DFT results

r2SCAN gives GeMnZn in Pnma a net magnetic moment μ of 0.00 μB/atom.